DFT results

According to r²SCAN on r²SCAN+rVV10 geometries, the reaction Si-F + HCl → Si-Cl + HF of one molecule with one Si-F bond in FSG (SiOF) with 7 at.% F (modeled as Si36F8O68) (single 1.58 Å bond chosen as typical, d(Si–F) = 1.58 Å and d(Si–O) = 1.60, 1.60, 1.62 Å at the attacked Si, leaving F coordinated to 1 Si) (remark: not checked against measurements; the glass is a bond-switching model) has a ΔE(free molecule + empty glass → pre-reaction complex) of -0.22 eV.